Calculated properties

MoIr (P-6m2, no. 187) by r2SCAN => compression modulus 329 GPa
Al3B8 (Fmmm) by PBEsol => compression modulus 184 GPa